DFT results

* Ba2MgS3 [Pnma]: r2SCAN+rVV10 vibrational contribution to the free energy at 50 K 32 meV atom⁻¹, vibrational contribution to the free energy at 100 K 28 meV atom⁻¹, vibrational contribution to the free energy at 200 K 9 meV atom⁻¹, vibrational contribution to the free energy at 298 K -21 meV atom⁻¹, vibrational contribution to the free energy at 600 K -155 meV atom⁻¹, vibrational contribution to the free energy at 1000 K -392 meV atom⁻¹